With DFT-HSE06, we obtain for Mn5(HPO4)2(PO4)2·4H2O [C2/c] a calculated smallest direct band-gap energy Eg,dir of 5.08 eV.
With r2SCAN+U, we obtain for CoIn(BO3)2 [R-3] a calculated smallest direct band-gap energy Eg,dir of 2.99 eV.
Calculations on Sr2Cu2In3 [C2/m] with DFT-r2SCAN yield a ΔHf of -0.31 eV per atom.
Calculations on C18H28N2O9 [C2] with r2SCAN+rVV10 yield a mean Bader basin volume V_Bader of C of 10.0 Å3, a mean Bader basin volume V_Bader of H of 4.7 Å3, a mean Bader basin volume V_Bader of O of 16.2 Å3 and a mean Bader basin volume V_Bader of N of 11.6 Å3.
With r2SCAN+rVV10, we obtain for SrThBr6 [C2/m] a conduction-band mass along the layers of 37 m_e, a conduction-band density-of-states effective mass of 16 m_e, an effective density of states in the conduction band at room temperature of 1.7e+21 cm^-3, an energy difference between the first and second conduction bands of 0.05 eV, a mh of 4.5 m_e and an in-plane hole effective mass of 5.0 m_e.
With DFT-HSE06, we obtain for MnZr4(PO4)6 [R-3] a calculated band gap of 5.72 eV.
Calculations on KSr2Nb3O9 [P-3m1] with DFT-r2SCAN yield a ħω_p of 3.91 eV, a Fermi-surface rms average of vF of 6.18 ×10⁵ m/s, a ρλ of 20.4 ×10⁻¹⁶ Ω m², a minimum plasma frequency of 3.80 eV, a highest plasma frequency ωp in any direction of 3.96 eV and a ρλ product along the best axis of 20.0 ×10⁻¹⁶ Ω m².
Calculations on TlZnAsO4 [P21] with DFT-r2SCAN yield a calculated lowest direct energy gap with spin–orbit effects of 3.78 eV.
With DFT-r2SCAN, we obtain for triclinic Sn2P2O7 a hole effective mass at 16 degrees from the direction perpendicular to the bc plane of 5.9 m_e, a hole effective mass at 17° from the b axis of 7.1 m_e and an effective hole mass 21° away from the [10−1] direction of 23 m_e.
Calculations on Mn2NiPtN [P4/mmm] with DFT-r2SCAN yield an abs(CQ) for Ni of 7.33 MHz, a highest-frequency Ni NQR line of 3.66 MHz, a zz component of the N electric-field-gradient tensor in its principal axis system of 1.79 ×10²¹ V/m², a (Vxx − Vyy)/Vzz at the N site of 0.00, an abs(CQ) for N of 0.883 MHz and a highest-frequency N NQR line of 0.662 MHz.
Calculations on Fe3Co4Ge [P4/mmm] with DFT-r2SCAN yield an average QTAIM charge of Fe of 0.34 e, an average QTAIM charge of Co of -0.21 e and an average QTAIM charge of Ge of -0.17 e.
Calculations on KH2PO2 [C2/c] with DFT-r2SCAN yield a K0 of 18 GPa.
Calculations on Tl4Br3F2 [C2/m] with r2SCAN+rVV10 yield a mean Bader basin volume V_Bader of Tl of 28.0 Å3, a mean Bader basin volume V_Bader of Br of 35.1 Å3 and a mean Bader basin volume V_Bader of F of 15.2 Å3.
Calculations on C7H8O3S [P212121] with r2SCAN+rVV10 shifted to the HSE06 gap yield a lowest photon energy with direct absorption coefficient α_dir ≥ 1 μm⁻¹ of 4.52 eV, a calculated energy difference ΔE (absorption onset minus band gap) of 0.00 eV, a lowest photon energy with direct absorption coefficient α_dir ≥ 10 μm⁻¹ of 4.55 eV, a direct optical absorption coefficient α at λ = 589 nm of 0.00 per μm and an ideal solar cell efficiency η (thickness L = 0.5 μm, direct absorption) of 0.0 %.
With DFT-r2SCAN, we obtain for RbCuGaF6 [C2] an E_hull of 33 meV atom⁻¹, an energy of cohesion of 4.02 eV per atom and a mass density of 3.79 g/cc.
Calculations on Ba3Bi2F12 [P1] with r2SCAN shifted to the HSE06 gap yield a n(589 nm) at 47° from the b axis of 1.63, a principal refractive index at 589 nm (21° from a) of 1.65 and a refractive index at 589 nm at 7° to the c axis of 1.66.
Calculations on CoPtRuO6 [P-31c] with r2SCAN+U yield a log-log slope of magnetic moment versus volume of 1.32 and an incompressibility K of 139 GPa.
Calculations on La4Pd3Au5 [Pm] with DFT-r2SCAN yield a partial DOS of La 5d states at EF per eV and La atom of 0.76, a partial DOS of La 4f states at EF per eV and La atom of 0.089, a partial DOS of Pd 4d states at EF per eV and Pd atom of 0.10 and a partial DOS of Au 5d states at EF per eV and Au atom of 0.046.
Calculations on Ti2AuGa2 [P4/mbm] with DFT-r2SCAN yield an abs(CQ) for Ga of 21.2 MHz and a highest-frequency Ga NQR line of 10.6 MHz.
Calculations on CaMg30FeO32 [P4/mmm] with r2SCAN+U yield a net magnetization of 0.06 Bohr magnetons per atom.
With DFT-r2SCAN, we obtain for Sc5Ge3C [P63/mcm] a zz component of the Ge electric-field-gradient tensor in its principal axis system of 10.8 ×10²¹ V/m², a (Vxx − Vyy)/Vzz at the Ge site of 0.50, an abs(CQ) for Ge of 51.1 MHz, a highest-frequency Ge NQR line of 8.35 MHz, a zz component of the C electric-field-gradient tensor in its principal axis system of -0.75 ×10²¹ V/m² and a (Vxx − Vyy)/Vzz at the C site of 0.00.
With DFT-r2SCAN, we obtain for SrIrCu2 [R3m] an abs. cross section per particle volume (small sphere in water, 400–700 nm) of 15 μm²/μm³ and an abs. cross section per particle volume (small sphere in water, 700–1350 nm) of 5.0 μm²/μm³.
With r2SCAN+rVV10, we obtain for Na2BiInBr6 [R3] an average volume per atom of 32.8 Å3/atom.
With DFT-r2SCAN, we obtain for LaPdGa3 [Cmcm] a CIELAB lightness L* of 76, a color coordinate a* of 1, a b* of 4 and a CIELAB chroma C* of 4.
With r2SCAN+U, we obtain for ZnFe2F6 [P42/mnm] a hole effective mass in the ab plane of 36 m_e and a hole effective mass along c of 10 m_e.
With DFT-r2SCAN, we obtain for Sc2W4Al3C3 [C2/c] an average volume per atom of 14.1 Å3/atom.
With DFT-r2SCAN, we obtain for the 99Ru Mössbauer spectrum of MnCoRuSn [F-43m] a ruthenium isomer shift referenced to metallic ruthenium of -0.44 mm/s, an eQV_zz(Ru) of 0.17 mm/s, a zz component of the Ru electric-field-gradient tensor in its principal axis system of 2.15 ×10²¹ V/m² and a (Vxx − Vyy)/Vzz at the Ru site of 0.00.
Calculations on AsTe3 [Cmmm] with r2SCAN+rVV10 yield an unscreened Drude plasma energy of 10.15 eV, a minimum unscreened ħω_p over polarizations of 9.62 eV, a lowest plasmon frequency of 5.67 eV, a Q_LSP (−ε′/ε″) at 633 nm of 6.5, a percentage of solar radiation absorbed by an opaque slab of 5 % and a visible light transmittance of a 10 nm film of 23 %.
Calculations on Y3Fe [Cmcm] with DFT-r2SCAN yield a zz component of the Fe electric-field-gradient tensor in its principal axis system of 1.49 ×10²¹ V/m² and a (Vxx − Vyy)/Vzz at the Fe site of 0.05.
Calculations on Ba2Ag3Au [Fmmm] with DFT-r2SCAN yield a ρλ figure of merit along the worst transport axis of 35.3 ×10⁻¹⁶ Ω m².
Calculations on CaAu2O4 [I41/a] with GW (G0W0 from r2SCAN) yield a calculated smallest direct band-gap energy Eg,dir of 3.43 eV, a Z_VBM of 0.74, a renormalisation factor Z at the conduction-band minimum of 0.76, a calculated band gap with SOC of 3.27 eV and a calculated lowest direct energy gap with spin–orbit effects of 3.27 eV.
Calculations on AgSnSe2 [P4/mmm] with DFT-r2SCAN yield a reflectance at 450 nm of 52 %, a reflectance at 550 nm of 38 %, a reflectance at 633 nm of 33 % and a reflectance at 650 nm of 30 %.